Task: estimate the GGA-PBEsol result for Gd3Pd3Cd2Sn in Amm2.
Answer: average volume per atom 21 A^3/atom

Q: What does GGA-PBEsol give for Y₂Pd₂Pt₄Si in C2/m?
A: The average volume per atom is 17 A^3/atom.